According to r2SCAN+rVV10, C7H7ClCuNO2 [P21/c] has an electric field gradient Vzz at N of -6.52 ×10²¹ V/m², a (Vxx − Vyy)/Vzz at the N site of 0.09, a magnitude of e²qQ/h at the N site of 3.22 MHz, a highest zero-field quadrupole resonance frequency of the N nuclei of 2.49 MHz, an electric field gradient Vzz at Cu of 5.85 ×10²¹ V/m² and a (Vxx − Vyy)/Vzz at the Cu site of 0.98.

At the r2SCAN + SOC level, ZrTeS4 [Pmn21] shows a r2SCAN band gap with spin-orbit coupling of 1.24 eV.

At the r2SCAN+rVV10 level, Ba2Ag3AuSb4 [P-4m2] shows an electric field gradient Vzz at Ba of 1.39 ×10²¹ V/m², a (Vxx − Vyy)/Vzz at the Ba site of 0.18, a magnitude of e²qQ/h at the Ba site of 7.94 MHz and a highest zero-field quadrupole resonance frequency of the Ba nuclei of 3.99 MHz.

At the r²SCAN level, La2IrAgC [P4/mmm] shows a V/N of 22.5 Å³/atom.

At the HSE06 level, Ag2GeP2 [I-42d] shows a calculated smallest direct gap of 0.19 eV, a calculated band gap with SOC of 0.18 eV and a calculated direct gap Eg,dir with spin-orbit coupling included of 0.18 eV.

At the r2SCAN+rVV10 level, MnIn2SeS3 [P1] shows a band gap pressure coefficient of 10.8 meV/GPa, a calculated band gap volume deformation potential of -0.38 eV, a calculated direct band gap deformation potential ∂Eg,dir/∂ln V of -0.38 eV, a volume dependence of the magnetic moment, ∂ln m/∂ln V of 0.04 and a bulk modulus of elasticity of 35.3 GPa.

At the r²SCAN level, EuRuGa [P4/nmm] shows an unscreened plasma energy of the conduction electrons of 3.02 eV, an unscreened plasma energy (minimum over polarisation directions) of 2.56 eV, a position of the lowest plasmon resonance of 12.55 eV, a solar-weighted absorptance of an optically thick sample of 52 %, a VLT (10 nm film) of 28 % and an energy width ΔE of the hyperbolic window of 0.00 eV.

According to r2SCAN+rVV10, Mg6GaBi3 [Pbam] has a Mg–Ga nearest-neighbor distance of 2.72 Å and a Mg–Bi nearest-neighbor distance of 2.92 Å.

According to r²SCAN, Sr2AlZrS5 [Cmc21] has a ⟨q_Bader⟩(Sr) of 1.54 e, a ⟨q_Bader⟩(Al) of 2.34 e, a ⟨q_Bader⟩(Zr) of 1.95 e and a ⟨q_Bader⟩(S) of -1.47 e.

According to r²SCAN, Sr2Zn7Al [P-4m2] has a shear modulus G of 27.7 GPa, a modulus of elasticity of 71.4 GPa, a Poisson coefficient of 0.29, a ρ of 5.45 g/cc, a bulk modulus of elasticity of 56.8 GPa and a universal anisotropy index A^U of 0.85.

At the r²SCAN level, CaRhAl4Si2 [P4/mmm] shows a C_abs/V of a small sphere in water (400–700 nm) of 11 μm²/μm³ and a C_abs/V of a small sphere in water (700–1350 nm) of 4.8 μm²/μm³.

According to r²SCAN, TiPt2Cu [I4/mmm] has a ⟨q_Bader⟩(Ti) of 1.64 e, a ⟨q_Bader⟩(Pt) of -0.89 e and a ⟨q_Bader⟩(Cu) of 0.14 e.

According to r²SCAN, IrCuGe4 [I4/mcm] has an Ir 5d orbital occupancy per atom of 8.0, a normalized first moment of the occupied Ir 5d projected density of states about EF of -4.09 eV, a Cu 3d orbital occupancy per atom of 9.7, a normalized first moment of the occupied Cu 3d projected density of states about EF of -3.43 eV, a Ge 4s orbital occupancy per atom of 1.5 and a normalized first moment of the occupied Ge 4s projected density of states about EF of -8.92 eV.

According to r2SCAN+rVV10, K2TmSbTe4 [P2/m] has a Tm–Te nearest-neighbor distance of 3.05 Å, a Sb–Te nearest-neighbor distance of 3.08 Å and a K–Te nearest-neighbor distance of 3.48 Å.

At the r2SCAN+U level, Ag2MnO2(PO4) [C2/m] shows a calculated Eg of 0.00 eV.

At the r²SCAN level, Hf3Zn3N [Fd-3m] shows an imaginary part of the interband dielectric function at 3 eV of 8.5 and an imaginary part of the interband dielectric function at 5 eV of 9.8.

According to r2SCAN+rVV10, PdAu2Sb6 [P-31m] has an unscreened plasma energy of the conduction electrons of 4.69 eV, an unscreened plasma energy (minimum over polarisation directions) of 4.54 eV, a position of the lowest plasmon resonance of 15.56 eV, a LSPR quality factor −ε′/ε″ (λ = 633 nm) of 0.41, a solar-weighted absorptance of an optically thick sample of 30 % and a VLT (10 nm film) of 16 %.

According to r2SCAN+rVV10, Y8GeSb5 [I-4] has a plasma frequency of 1.63 eV, a root-mean-square Fermi velocity of 2.12 ×10⁵ m/s, a resistivity–mean free path product (ρλ) of 43.7 ×10⁻¹⁶ Ω m², a min. plasma freq. of 1.54 eV, a maximum plasma frequency of 1.67 eV and an electrical resistivity times electron mean free path (ρ·λ) for transport along the best axis of 42.1 ×10⁻¹⁶ Ω m².

According to r²SCAN, Y3InO [Pm-3m] has a shear modulus G of 50.8 GPa, a modulus of elasticity of 128 GPa, a Poisson coefficient of 0.26, a ρ of 6.08 g/cc, a bulk modulus of elasticity of 87.2 GPa and a universal anisotropy index A^U of 0.00.

According to r²SCAN, ScMnFe4 [F-43m] has an optical dielectric constant (real part, 633 nm) of -2.3 and an absorptive part ε2 of the complex permittivity for 633 nm light of 23.

According to r²SCAN, CaHf15O31 [P1] has an electron effective mass m* of 3.50 m0.

According to r²SCAN, Na3GaNp3S8 [R-3m] has an electric field gradient Vzz at Na of -0.34 ×10²¹ V/m², a (Vxx − Vyy)/Vzz at the Na site of 0.28, a magnitude of e²qQ/h at the Na site of 0.864 MHz, a highest zero-field quadrupole resonance frequency of the Na nuclei of 0.438 MHz, an electric field gradient Vzz at Ga of -0.62 ×10²¹ V/m² and a (Vxx − Vyy)/Vzz at the Ga site of 0.00.

According to r²SCAN, Y2AgZn3 [Fmmm] has an energy width ΔE of the hyperbolic window of 0.00 eV and a mean ε2 over 800–2500 nm (interband only, no Drude term) of 32.

At the r²SCAN level, CaNiGe3 [I4mm] shows an incompressibility of 88 GPa.